Calculated properties

formula & space group & system & method & remark & result \\
\hline
Li$_{2}$Cu$_{2}$SiTe$_{4}$ & Pnma, #62 & - & r2SCAN & - & shear modulus G 20 GPa; elastic modulus (E) 51 GPa \\
NaSiSe$_{2}$ & P$\bar{1}$, #2 & (100) face & r²SCAN+rVV10 & may be polar & E$_{surf}$ 0.3 J/m² \\